Computed values

PBE+U gives Ca2CoAsO6 (C2/m, monoclinic) a volume per atom of 11.0 Å3/atom.
r²SCAN gives NbAl (Cmmm, orthorhombic) a volume per atom of 16.6 Å3/atom.
PET-OMat-S (machine-learned potential) gives Cd3Mg2Se4Te (Cm) a volume per atom of 30.0 Å3/atom.
PBEsol gives HfZr3N4 (P-3m1, trigonal) (at a pressure of 8 GPa) a volume per atom of 11.4 Å3/atom.